Simulation summary

[optB88-vdW] Ca2NbNi3As4 [C222], lead replacing arsenic (site 3 of 3), 1-in-12 replacement: density of states within about 0.4 eV of the Fermi energy = 0.500 states/eV per atom
[PET-OMat-S (machine-learned potential)] Nb2CuAl3 [P63/mmc]: volume = 15.3 Å³ per atom
[r2SCAN meta-GGA] Y3AgGa12 [P4/mmm], neutral yttrium vacancy defect (site 2 of 2), 32-atom host supercell, chemical potentials taken from the elemental phases: energy of formation = 2.83 eV
[r2SCAN meta-GGA] Ni2B [I4/mcm], sodium replacing nickel, 1-in-16 replacement: cell length a = 4.970 Å, cell length c = 4.270 Å, average distance from the impurity site to the 15 nearest atoms = 2.526 Å, atomic volume change ΔΩ/Ω0 = 3.061 %
[HSE06 hybrid DFT] Cu4CrSe4 [I-42m]: maximum spin magnetic moment on a single atom = 3.096 μB
[r2SCAN+rVV10] FeCo4Ga3 [P4/mmm], neutral cobalt vacancy defect (14-fold site), supercell size: 32 atoms (remark: doubtful): density of states within about 0.4 eV of the Fermi energy = 0.345 states/eV per atom, DOS spin polarization near EF = 13.87 %, total magnetization of the cell = 20.79 μB, maximum spin magnetic moment on a single atom = 3.077 μB
[r2SCAN meta-GGA] YCu3Ga2 [P6_3/mmc]: volume = 16.0 Å³ per atom
[r2SCAN+D3(BJ)] gray As [R-3m], substitutional silicon atom, 1-in-54 replacement: cell length a = 3.753 Å, cell length c = 10.59 Å, average distance from the impurity site to the 3 nearest atoms = 2.457 Å, atomic volume change ΔΩ/Ω0 = -1.165 %
[r2SCAN meta-GGA] Y8Sb3Te4 [C2/m], selenium replacing tellurium (site 3 of 3), 1-in-8 replacement: density of states within about 0.4 eV of the Fermi energy = 0.461 states/eV per atom
[vdW-DF2] Zr2PdCu3In2 [P-4m2], tin replacing indium, 1-in-8 replacement: density of states within about 0.4 eV of the Fermi energy = 0.298 states/eV per atom
[SOGGA] ZnS [P3m1], silicon replacing sulfur (site 6 of 8), 1-in-24 replacement (remark: doubtful): total magnetization of the cell = 0.167 μB, maximum spin magnetic moment on a single atom = 0.031 μB
[PET-MAD-S 1.6 (machine-learned potential)] GeSi6C6Sn [Cm], neutral Si vacancy (site 2 of 6), 28-atom cell, from the pure elements: energy of formation = 1.26 eV
[MS0] K2CaMgAs2 [P-4m2], tin replacing arsenic, 1-in-8 replacement: calculated largest energy gap near the Fermi level = 0.639 eV, calculated electronic gap between occupied and empty levels = 0.419 eV
[r2SCAN meta-GGA] LaAlTa2O8 [Cm]: cell length a = 15.03 Å, b = 3.863 Å, cell length c = 5.659 Å
[rVV10] Sn2Pt3S3Se7 [P3m1], neutral selenium vacancy defect (site 4 of 7), supercell size: 45 atoms: density of states within about 0.4 eV of the Fermi energy = 0.239 states/eV per atom
[r2SCAN meta-GGA] orthorhombic LaLuO3: cell length a = 6.009 Å, b = 8.372 Å, cell length c = 5.818 Å
[r2SCAN meta-GGA] Li2TaVS4 [Amm2]: volume = 15.1 Å³ per atom
[HSE06 hybrid DFT] ordered Mg0.5Zn0.5S (001) surface [Pnma], 6.9 Å thick: mean nearest-neighbour distance = 2.308 Å, separation of the film's two opposite outermost atomic planes = 5.343 Å, minimum interatomic distance = 2.241 Å
[r2SCAN meta-GGA] InAlS2 [I4/mcm], (100) surface, 7.8 Å film: CBM depth below vacuum = 4.99 eV
[TPSS] Ti3B2 [P4/mbm], Zr substituting for Ti (12-fold site), 1 in 18: density of states within about 0.4 eV of the Fermi energy = 0.945 states/eV per atom
[r2SCAN meta-GGA] Ag3Cu4 [R3]: formation enthalpy = 0.12 eV/atom
[HSE06 hybrid DFT] A15 Ta3Sn, aluminum replacing tin, 1-in-16 replacement: substitution energy E_sub = -0.05 eV
[r2SCAN+rVV10] HfRuPdGa (100) surface [I-4m2], 4.2 Å thick: surface formation energy = 2.13 J/m^2
[r2SCAN meta-GGA] Cs2UI4Br2 [I4/mmm]: volume = 45.6 Å³ per atom